formula  symmetry  method  C$_{abs}$/V of a small sphere in water (400–700 nm) [μm²/μm³]  C$_{abs}$/V of a small sphere in water (700–1350 nm) [μm²/μm³]
ZrPdGe  Pnma, no. 62  r2SCAN  13  3.5
Nb3NiSi3  C2/m  r2SCAN  13  5.0
CuAu5Ga2  Pbam  r2SCAN  17  3.3
zirconium disilicide  P6$_2$22, no. 180  r2SCAN  10  5.5
Y$_5$SnSe$_4$  I4/m, no. 87  r2SCAN+rVV10  19  21
B2 PdZn  Pm-3m  r2SCAN  29  3.9
CaPaNi₂P₂  P3̄m1  r2SCAN  14  4.0
La$_2$Pd$_2$Ga$_3$  C2/m, no. 12  r2SCAN  19  4.6
Sc$_3$Cu$_8$Ag  P3m1, no. 156  r2SCAN  20  5.3
Rh2AuZn3  P4/mmm  r2SCAN  20  5.1
TaMoCo  Ima2, no. 46  r2SCAN  9.7  3.1
Mg4Ni3Pd  R-3m  r2SCAN  22  5.1
UVC$_2$  Pnma, no. 62  r2SCAN  11  5.1
Y$_6$Ni$_2$Pd  Immm, no. 71  r2SCAN  19  5.3
CaPd$_6$Pt$_6$  Immm, no. 71  r2SCAN  16  3.0
NbNi$_3$Au$_2$  Cmmm, no. 65  r2SCAN  9.0  2.9
SrPd$_4$Cu$_2$Ga  R$\bar{3}$m, no. 166  r2SCAN  23  6.3
Y$_2$HfPt$_3$Si$_4$  P$\bar{4}$m2, no. 115  r2SCAN  16  6.0
CoNiPd$_2$  P4/mmm, no. 123  r2SCAN  15  4.0
MgVIr2  P4/mmm  r2SCAN  11  4.3
NiTi$_2$S$_4$  Fd$\bar{3}$m, no. 227  r2SCAN  23  6.9
MgZr$_6$Zn$_2$  C2/m, no. 12  r2SCAN  13  4.7
KEuS$_2$  R$\bar{3}$m, no. 166  r2SCAN+rVV10  5.7  6.1
Ca$_2$Cu$_3$ZnAl$_4$  P$\bar{4}$m2, no. 115  r2SCAN  27  4.0
Y5Si3  P63/mcm  r2SCAN  16  4.7
ScRhPtCu  F-43m  r2SCAN  16  4.1
Ca$_2$Ag$_2$Ga  Immm, no. 71  r2SCAN  36  4.6
ScAgSn$_2$  P4/mmm, no. 123  r2SCAN  15  4.7
Sc3Bi2Sb  Immm  r2SCAN+rVV10  12  4.0
Zr2Cu2Sn  P4/mbm  r2SCAN  15  5.0
Lu$_3$Ge$_4$  Cmcm, no. 63  r2SCAN  12  3.8
Sr3Fe2GaO9  P-3m1  r2SCAN+U  18  16